First-principles data

Ag$_2$O(SeO$_4$) (Pnnm) was studied in r2SCAN, where its dE_g/dP equals 0.1 meV/GPa, its calculated dE_g/d ln V equals 0.00 eV, its calculated volume deformation potential of the minimum direct band gap equals -0.25 eV, its volume scaling exponent of the magnetic moment equals -1.41 and its bulk modulus (K) equals 37.3 GPa.